Simulation summary

At the r2SCAN level, ordered Sc₁.₅Al₀.₅N in P6₃/mmc, hexagonal shows a magnetic moment of 0.0 Bohr magnetons per atom.
At the r2SCAN level, Ti₄V₂Ge₅ in Ibam, orthorhombic shows a magnetic moment of 0.0 Bohr magnetons per atom.
According to r2SCAN, Ba₃Pb₂MgO₈ in Pm, monoclinic has a magnetic moment of 0.0 Bohr magnetons per atom.
At the r2SCAN level, BaFe₄O₇ in P6₃/m, hexagonal shows a magnetic moment of 0.0 Bohr magnetons per atom.